Pd$_{3}$W, slab cut parallel to the (100) plane, about 9 Å thick ({0001} on the underlying hexagonal axes) by HSE06 -> theoretical band gap 0.00 eV
Pt3Si (Pnma), Sn substituting for Si, 1 in 8 by SevenNet-0 (machine-learned potential) (remark: doubtful: it relaxed to a cell whose proportions differ from the given one's by over 8%) -> substitutional energy 1.07 eV
Fe2Ni5 (C2/m) by EAM (force field) -> V/N 10.5 Å3/atom
inverse spinel magnesium indate (Imma), $\mathrm{Cu_{Mg}}$, 1 in 4 by PBEsol -> substitutional energy 5.11 eV